Q: What does PBEsol give for tetragonal Sr4HfTiZr2O12 (P4/m) (remark: doubtful: the cell and its end members may not have kept one structure)?
A: The ΔE_mix vs. P4/mcc Sr2HfZrO6 and P4/mcc Sr2TiZrO6 is 0.250 meV per atom.